At the r2SCAN molecular dynamics level, one impact of a neutral 15 eV Ar atom on monolayer of WS2 (incident along the normal, aimed at a point 0.1 Å from the highest atom, which is S, on a line that passes 0.10 Å from S at the top and 1.73 Å from W 1.6 Å below the top, slab at 0 K, depths below the host's highest atom, negative above it) (remark: one trajectory, not a mean) shows a kinetic energy of the slab (at 1.3 fs) of 0.00 eV, a kinetic energy of the slab (at 8.9 fs) of 0.00 eV, a kinetic energy of the slab (at 16.7 fs) of 0.02 eV, a kinetic energy of the slab (at 25.1 fs) of 0.84 eV, a kinetic energy of the slab (at 29.4 fs) of 2.58 eV and a kinetic energy of the slab (at 58.5 fs) of 5.57 eV.